DFT results

- filled skutterudite NaFe4Sb12: PET-OMat-S (machine-learned potential) formation enthalpy -0.1 eV per atom
- monoclinic ordered In0.5Al0.5BN2 (space group Pm): DFT-r2SCAN lattice parameter a 4.985 Å, b-axis lattice constant 2.753 Å, unit-cell parameter c 6.117 Å, ρ 4.441 g/cm³, avg. NN distance rNN 1.614 Å, ∠(a, c) of the conventional cell 102.2 °